Calculated properties

Q: What does r²SCAN+rVV10//rev-vdW-DF2 give for CH2CNHC(ads) → CH2CNC(ads) + H(ads) on the Rh(111) surface (remark: the same calculation in rev-vdW-DF2 missed its lab check; the slab's lower magnetic state isn't used)?
A: The activation barrier from the adsorbed reactant is 1.34 eV.

Task: estimate the optB88-vdW//rev-vdW-DF2 result for the reaction SiI3* → SiI2* + I* on Si-terminated TiSi(210) (axes b < c < a) (remark: the same calculation in rev-vdW-DF2 missed its lab check; an adsorbate has partly split; further bonds break past the saddle).
Answer: activation barrier from the adsorbed reactant 0.05 eV

Q: What does optB88-vdW//rev-vdW-DF2 give for Mo(CH3)Br3(a) → MoBr3(a) + CH3(a) on the molybdenum (110) surface (remark: the same calculation in rev-vdW-DF2 missed its lab check; the path may rise further; only an estimate, as no saddle converged; a reactant or product has no intact minimum; further bonds break past the saddle)?
A: The activation barrier from the adsorbed reactant is 0.06 eV.

Task: estimate the optB88-vdW//rev-vdW-DF2 result for the elementary step Al(CH3)3I* + * → Al(CH3)3* + I* on Al3Ta(110) with Al termination (remark: the same calculation in rev-vdW-DF2 missed its lab check; only an estimate, as no saddle converged).
Answer: activation barrier from the adsorbed reactant 0.22 eV